DFT results

G0W0@r2SCAN (with r2SCAN's spin-orbit coupling added) run on silver indium gallium selenide (Ag2InGaSe4) (I-4) finished: calculated energy difference between the lowest direct and fundamental quasiparticle gaps (G₀W₀ including spin–orbit coupling) = 0.00 eV